{"formula": "monoclinic P21/c Hf0.5Zr0.5O2 with 6.25% cation-site Ba doping and 3.12% of O sites vacant for charge compensation", "case": "zero stress, one Hf15Zr15Ba2O62 special quasirandom structure (SQS)", "xc": "DFT-r2SCAN", "remark": "not checked against measurements", "shortest axis of the pseudocubic unit cell [Å]": 5.120, "intermediate pseudocubic lattice parameter [Å]": 5.271, "length of the longest pseudocubic cell edge [Å]": 5.319}
{"formula": "t-phase Hf0.5Zr0.5O2 (space group P42/nmc) with 6.25 cation% Ge", "case": "coherent with the (001) plane of the polar phase at +2% biaxial strain, in its own most stable orientation, one SQS supercell (Hf15Zr15Ge2O64)", "xc": "DFT-PBEsol", "remark": "not checked against measurements; the tetragonal cell is distorted, and is tetragonal only on average", "shortest axis of the pseudocubic unit cell [Å]": 5.036, "intermediate pseudocubic lattice parameter [Å]": 5.115, "length of the longest pseudocubic cell edge [Å]": 5.372}
{"formula": "monoclinic P21/c HfO2 with 3.12% cation-site Sr doping and 1.56% of O sites vacant for charge compensation", "case": "coherent with the (001) plane of the polar phase at 0% biaxial strain, in its own most stable orientation, one SQS supercell (Hf31SrO63)", "xc": "DFT-PBEsol", "remark": "not checked against measurements", "shortest axis of the pseudocubic unit cell [Å]": 5.023, "intermediate pseudocubic lattice parameter [Å]": 5.240, "length of the longest pseudocubic cell edge [Å]": 5.274}
{"formula": "Sc-substituted Pbca ZrO2 (antipolar orthorhombic), Sc/(all cations) = 12.5%, compensating O vacancy site fraction = 3.12%", "case": "zero stress, one Zr28Sc4O62 special quasirandom structure (SQS)", "xc": "DFT-PBEsol", "remark": "not checked against measurements", "shortest axis of the pseudocubic unit cell [Å]": 5.033, "intermediate pseudocubic lattice parameter [Å]": 5.098, "length of the longest pseudocubic cell edge [Å]": 5.206}
{"formula": "antipolar orthorhombic (Pbca) ZrO2 with Si on 9.38% of the cation sites", "case": "stress-free, one quasi-random Zr29Si3O64 cell", "xc": "DFT-r2SCAN", "remark": "not checked against measurements", "shortest axis of the pseudocubic unit cell [Å]": 5.021, "intermediate pseudocubic lattice parameter [Å]": 5.107, "length of the longest pseudocubic cell edge [Å]": 5.210}
{"formula": "HfO2 with the antipolar Pbca structure", "case": "epitaxially strained to the (101) plane of the polar phase at -1% biaxial strain, in its own lowest-energy orientation", "xc": "r2SCAN+rVV10", "remark": "not checked against measurements", "shortest axis of the pseudocubic unit cell [Å]": 4.968, "intermediate pseudocubic lattice parameter [Å]": 5.038, "length of the longest pseudocubic cell edge [Å]": 5.212}
{"formula": "Ca-doped, O-deficient tetragonal Hf0.5Zr0.5O2 (P42/nmc) with Ca on 3.12% of cation sites and compensating vacancies on 1.56% of O sites", "case": "coherent with the (111) plane of the polar phase at +2% biaxial strain, in its own most stable orientation, one SQS supercell (Zr16Hf15CaO63)", "xc": "r2SCAN+rVV10", "remark": "not checked against measurements; the tetragonal cell is distorted, and is tetragonal only on average", "shortest axis of the pseudocubic unit cell [Å]": 5.098, "intermediate pseudocubic lattice parameter [Å]": 5.098, "length of the longest pseudocubic cell edge [Å]": 5.227}
{"formula": "oxygen-deficient antipolar Pbca ZrO2 with cation fractions of 12.5% Gd and 6.25% Si compensated by vacancies at 3.12% of the oxygen positions", "case": "zero stress, one Zr26Gd4Si2O62 special quasirandom structure (SQS)", "xc": "DFT-PBEsol", "remark": "not checked against measurements", "shortest axis of the pseudocubic unit cell [Å]": 5.070, "intermediate pseudocubic lattice parameter [Å]": 5.121, "length of the longest pseudocubic cell edge [Å]": 5.251}